{"formula": "interstitial H near the interfaces of HfO2 over SiO2 on Si(110)", "case": "1.8 Å into the amorphous SiO2 from interface 1, the upper (110) face of Si against SiO2, bonded to 1 O at charge +1, bonded to 1 Hf + 1 Si at charge -1", "xc": "TASK", "remark": "one site in one model; its depth differs with its charge; the same calculation in HSE06 missed its lab check", "ε(+1/-1) − E_VBM, Si [eV]": 0.35}